First-principles data

Formula & Case & Functional & Remark & Ionization energy [eV] \\
\hline
BiSb3Se3Te3 & sheet & DFT (PBEsol) & doubtful & 5.5 \\